Task: estimate the r2SCAN shifted to the HSE06 gap result for InS$_5$Sr$_2$Zr [Cmc2$_1$, orthorhombic].
Answer: static index of refraction (electronic only) 3.18, ion-clamped dielectric constant 10.1, refractive index at 589 nm 2.31, optical anisotropy Δn in the long-wavelength limit 1.085, refractive-index anisotropy at 589 nm 1.341 and E$_{onset}$ (direct absorption, α = 1/μm) 0.72 eV

Q: What does r2SCAN shifted to the HSE06 gap+SOC give for B$_2$Br$_8$RbTl [R$\bar{3}$, rhombohedral]?
A: The static index of refraction (electronic only) is 1.86, the ion-clamped dielectric constant is 3.45, the refractive index at 589 nm is 1.90, the optical anisotropy Δn in the long-wavelength limit is 0.002, the refractive-index anisotropy at 589 nm is 0.001 and the Abbe's number is 30.

Task: estimate the r2SCAN+U shifted to the HSE06 gap result for InMnO$_6$Ta [P4$_2$nm, tetragonal].
Answer: static index of refraction (electronic only) 2.31, ion-clamped dielectric constant 5.35, refractive index at 589 nm 2.42, optical anisotropy Δn in the long-wavelength limit 0.083, refractive-index anisotropy at 589 nm 0.077 and Abbe's number 15

Task: estimate the r2SCAN+rVV10 shifted to the HSE06 gap result for BeCl$_4$CsRb [P2$_1$/m, monoclinic].
Answer: static index of refraction (electronic only) 1.64, ion-clamped dielectric constant 2.69, refractive index at 589 nm 1.66, optical anisotropy Δn in the long-wavelength limit 0.004, refractive-index anisotropy at 589 nm 0.004 and Abbe's number 55

Q: What does r2SCAN shifted to the HSE06 gap give for KO$_{12}$P$_3$Sn$_2$ [R$\bar{3}$c, rhombohedral]?
A: The static index of refraction (electronic only) is 1.60, the ion-clamped dielectric constant is 2.55, the refractive index at 589 nm is 1.61, the optical anisotropy Δn in the long-wavelength limit is 0.013, the refractive-index anisotropy at 589 nm is 0.013 and the Abbe's number is 68.

Q: What does r2SCAN shifted to the HSE06 gap give for SrMn2As2 [I4/mmm]?
A: The static index of refraction (electronic only) is 3.36, the ion-clamped dielectric constant is 11.3, the refractive index at 589 nm is 3.75, the optical anisotropy Δn in the long-wavelength limit is 0.088, the refractive-index anisotropy at 589 nm is 0.399 and the E$_{onset}$ (direct absorption, α = 1/μm) is 1.38 eV.

Task: estimate the r2SCAN shifted to the HSE06 gap result for Ba$_2$Cl$_4$Cu$_4$O$_{11}$Te$_4$ [P$\bar{1}$, triclinic].
Answer: static index of refraction (electronic only) 1.94, ion-clamped dielectric constant 3.77, refractive index at 589 nm 2.00, optical anisotropy Δn in the long-wavelength limit 0.137, refractive-index anisotropy at 589 nm 0.166 and E$_{onset}$ (direct absorption, α = 1/μm) 2.55 eV

Q: What does r2SCAN+U shifted to the HSE06 gap give for CaFe$_2$O$_6$Sn [R3, rhombohedral]?
A: The static index of refraction (electronic only) is 2.12, the ion-clamped dielectric constant is 4.48, the refractive index at 589 nm is 2.20, the optical anisotropy Δn in the long-wavelength limit is 0.057, the refractive-index anisotropy at 589 nm is 0.063 and the Abbe's number is 17.

Task: estimate the r2SCAN shifted to the HSE06 gap result for SrBeNpN3 [P21/m].
Answer: static index of refraction (electronic only) 2.45, ion-clamped dielectric constant 5.99, refractive index at 589 nm 2.63, optical anisotropy Δn in the long-wavelength limit 0.401, refractive-index anisotropy at 589 nm 0.593 and E$_{onset}$ (direct absorption, α = 1/μm) 2.75 eV

Q: What does r2SCAN shifted to the HSE06 gap give for Bi$_2$O$_4$PoSe [P4/mmm, tetragonal]?
A: The static index of refraction (electronic only) is 3.07, the ion-clamped dielectric constant is 9.43, the refractive index at 589 nm is 3.69, the optical anisotropy Δn in the long-wavelength limit is 0.217, the refractive-index anisotropy at 589 nm is 0.601 and the E$_{onset}$ (direct absorption, α = 1/μm) is 2.12 eV.

Task: estimate the r2SCAN shifted to the HSE06 gap result for AcOBr [P4/nmm].
Answer: static index of refraction (electronic only) 1.99, ion-clamped dielectric constant 3.97, refractive index at 589 nm 2.03, optical anisotropy Δn in the long-wavelength limit 0.023, refractive-index anisotropy at 589 nm 0.023 and Abbe's number 40

Q: What does r2SCAN shifted to the HSE06 gap give for LaP$_2$ [P2$_1$/c, monoclinic]?
A: The static index of refraction (electronic only) is 3.64, the ion-clamped dielectric constant is 13.3, the refractive index at 589 nm is 4.22, the optical anisotropy Δn in the long-wavelength limit is 0.253, the refractive-index anisotropy at 589 nm is 0.546 and the E$_{onset}$ (direct absorption, α = 1/μm) is 1.42 eV.

Q: What does r2SCAN shifted to the HSE06 gap give for Na4YSc3Se8 [R-3m]?
A: The static index of refraction (electronic only) is 2.45, the ion-clamped dielectric constant is 6.00, the refractive index at 589 nm is 2.66, the optical anisotropy Δn in the long-wavelength limit is 0.180, the refractive-index anisotropy at 589 nm is 0.275 and the E$_{onset}$ (direct absorption, α = 1/μm) is 3.01 eV.

Task: estimate the r2SCAN+rVV10 shifted to the HSE06 gap result for Br$_6$CaGeRb$_2$ [Fm$\bar{3}$m, cubic].
Answer: static index of refraction (electronic only) 1.90, ion-clamped dielectric constant 3.60, refractive index at 589 nm 1.97, Abbe's number 18, E$_{onset}$ (direct absorption, α = 1/μm) 4.06 eV and calculated absorption threshold measured from the band-gap energy 0.01 eV

Task: estimate the r2SCAN shifted to the HSE06 gap result for AgCd$_3$F$_{12}$Rb$_4$ [Im$\bar{3}$m, cubic].
Answer: static index of refraction (electronic only) 1.58, ion-clamped dielectric constant 2.50, refractive index at 589 nm 1.77, E$_{onset}$ (direct absorption, α = 1/μm) 2.11 eV, calculated absorption threshold measured from the band-gap energy 0.11 eV and E$_{onset}$ (direct absorption, α = 10/μm) 2.81 eV

Q: What does r2SCAN+U+rVV10 shifted to the HSE06 gap give for Rb2TlMn2Cl7 [I4/mmm]?
A: The static index of refraction (electronic only) is 1.79, the ion-clamped dielectric constant is 3.20, the refractive index at 589 nm is 1.82, the optical anisotropy Δn in the long-wavelength limit is 0.005, the refractive-index anisotropy at 589 nm is 0.007 and the Abbe's number is 34.